With r2SCAN+rVV10, we obtain for the (001) face of CuHg2GaTe4 (I-42m) a surface energy per unit area of 0.32 J/m^2.

Calculations on the (100) face of K5Sb2P2 (C2/m) with DFT (r2SCAN) yield a surface energy per unit area of 0.21 J/m^2.